First-principles data

| formula | symmetry | expt. | theory | result |
|---|---|---|---|---|
| monoclinic CsSb2F7 | C2/c | - | r2SCAN | single-crystal elastic constant C46 0.9 GPa |
| TaMoS4 | Cm | - | r²SCAN+rVV10 | shear modulus of elasticity 37.8 GPa; Young's modulus 92.5 GPa; negative ratio of transverse to axial strain 0.22; calculated density 5.99 g/cm^3; bulk modulus 40.3 GPa; elastic anisotropy index Aᵁ 5.6 |
| cubic Sr2NiTeO6 | Fm-3m | Sr2NiTeO6 (monoclinic distorted perovskite, C2/m): density 6.15 g/cm³ (X-ray density, X-ray diffraction) | r²SCAN+U | energy above the convex hull 10 meV/atom; calculated density 6.12 g/cm^3; ΔH_f (incl. SOC) -2.210 eV/atom |
| rhombohedral SrGa3(BO3)4 | R32 | - | r2SCAN | 4s-projected electron count per Ga site in the occupied bands 0.5; normalized first moment of the occupied Ga 4s projected density of states about E_F -6.81 eV; 4p-projected electron count per Ga site in the occupied bands 0.8; normalized first moment of the occupied Ga 4p projected density of states about E_F -4.59 eV; 2p-projected electron count per B site in the occupied bands 1.0; normalized first moment of the occupied B 2p projected density of states about E_F -4.43 eV |
| hexagonal La2Ru12Si7 | P-6 | - | r2SCAN | ρλ figure of merit along the worst transport axis 40.8 ×10⁻¹⁶ Ω m² |
| orthorhombic Eu2Mo3O12 | Pba2 | - | r2SCAN | magnetization M 0.71 μB per atom |
| ScHfZr2P4 | P2/m | - | r2SCAN | 3d-projected electron count per Sc site in the occupied bands 1.9; normalized first moment of the occupied Sc 3d projected density of states about E_F -3.36 eV; 5d-projected electron count per Hf site in the occupied bands 3.1; 4d-projected electron count per Zr site in the occupied bands 3.1; normalized first moment of the occupied Zr 4d projected density of states about E_F -3.58 eV; 3p-projected electron count per P site in the occupied bands 3.9 |
| monoclinic LiCrP2S7 | C2 | - | r²SCAN+rVV10 | energy above the convex hull 62 meV/atom; cohesive energy 3.69 eV/atom; calculated density 2.07 g/cm^3 |